First-principles data

optB88-vdW predicts that I incorporated on the Te sublattice (ITe) in MoSTe (P3̄m1, no. 164) (with 12.5% iodine and -0.8% equibiaxial strain parallel to (0001) in the ordered crystal's frame) has a computed gap between filled and empty levels of 0.000 eV.

PBE gives SiAl₂ (P3̄m1, no. 164) a volume of 16 Å³/atom.

r2SCAN gives the (110) surface of half-Heusler NiMnSb (F-43m) (8.2 Å film) a work function of 4.5 eV.

PBEsol predicts that Sn substituting for Al in C15 CaAl2 (Fd-3m) (1 in 16) (remark: doubtful: it includes the strain energy of another functional's geometry) has a substitution energy of -0.3 eV.